{"formula": "surface reaction cyclo[CH₂CH₂CH₂CH₂CH₂CH₂CH₂CH₂](ads) → cyclo[CH₂CH₂CH₂CH₂CH₂CH₂CH₂CH](ads) + H(ads) on Ir(111)", "xc": "harmonic transition-state theory on optB88-vdW//rev-vdW-DF2", "remark": "the same calculation in rev-vdW-DF2 missed its lab check on barriers", "log10 kf(200 °C) in s⁻¹": 6.1, "log10 kf(300 °C) in s⁻¹": 7.3, "log10 kf(400 °C) in s⁻¹": 8.1, "log10 of the reverse rate constant in s⁻¹ at 300 °C, per site at unit coverages": 7.3, "log10 of the reactive sticking probability at 300 °C": -1.2}
{"formula": "CNH* → NH* + C* on Al/Sc-terminated Al₃Sc(111)", "xc": "harmonic transition-state theory on rev-vdW-DF2", "remark": "this method missed its lab check on barriers", "log10 kf(200 °C) in s⁻¹": 10.1, "log10 kf(300 °C) in s⁻¹": 10.6, "log10 kf(400 °C) in s⁻¹": 11.0}
{"formula": "cleavage of hydrogen from surface-bound CH₃C(CH₃)NCCH₂, with CH₃C(CH₂)NCCH₂ and H both staying adsorbed, on NiSi₂(111) terminated by silicon", "xc": "harmonic transition-state theory on optB88-vdW//rev-vdW-DF2", "remark": "the same calculation in rev-vdW-DF2 missed its lab check on barriers", "log10 kf(200 °C) in s⁻¹": 5.0, "log10 kf(300 °C) in s⁻¹": 6.2, "log10 kf(400 °C) in s⁻¹": 7.0, "log10 of the reverse rate constant in s⁻¹ at 300 °C, per site at unit coverages": 6.5}
{"formula": "the reaction Rh(acac)* → Rh* + acac* on Rh(111)", "case": "acac: acetylacetonate", "xc": "harmonic transition-state theory on RPBE//rev-vdW-DF2", "remark": "the saddle has no imaginary mode on a rigid slab", "log10 kf(200 °C) in s⁻¹": 3.1, "log10 kf(300 °C) in s⁻¹": 4.7, "log10 kf(400 °C) in s⁻¹": 5.8, "log10 of the reverse rate constant in s⁻¹ at 300 °C, per site at unit coverages": 10.1}
{"formula": "the reaction CHCHCC* → C2H2* + C2* on Mo(110)", "xc": "harmonic transition-state theory on r2SCAN+rVV10//rev-vdW-DF2", "remark": "the same calculation in rev-vdW-DF2 missed its lab check on barriers", "log10 kf(200 °C) in s⁻¹": 10.7, "log10 kf(300 °C) in s⁻¹": 11.1, "log10 kf(400 °C) in s⁻¹": 11.4, "log10 of the reverse rate constant in s⁻¹ at 300 °C, per site at unit coverages": -0.1}
{"formula": "the reaction Ru(CH3)(CO)* → Ru(CO)* + CH3* on Ru(0001)", "xc": "harmonic transition-state theory on rev-vdW-DF2", "remark": "this method missed its lab check on barriers", "log10 kf(200 °C) in s⁻¹": 7.3, "log10 kf(300 °C) in s⁻¹": 8.2, "log10 kf(400 °C) in s⁻¹": 8.8, "log10 of the reverse rate constant in s⁻¹ at 300 °C, per site at unit coverages": 8.8}
{"formula": "elementary step Ti(NH)I₂* → Ti(NH)I* + I* at the N/Ti-terminated (100) surface of TiN", "xc": "harmonic transition-state theory on rev-vdW-DF2", "remark": "this method missed its lab check on barriers; no saddle was found on the path", "log10 kf(200 °C) in s⁻¹": 4.0, "log10 kf(300 °C) in s⁻¹": 5.7, "log10 kf(400 °C) in s⁻¹": 6.9, "log10 of the reverse rate constant in s⁻¹ at 300 °C, per site at unit coverages": 12.6}
{"formula": "elementary step SiHI₃* → SiHI₂* + I* at the Ni/Si-terminated (111) surface of NiSi", "xc": "harmonic transition-state theory on RPBE//rev-vdW-DF2", "remark": "the saddle is mainly another motion than the bond's breaking; further bonds break past the saddle; the reactant is unbound in this method, so this means little", "log10 kf(200 °C) in s⁻¹": 10.6, "log10 kf(300 °C) in s⁻¹": 11.0, "log10 kf(400 °C) in s⁻¹": 11.2}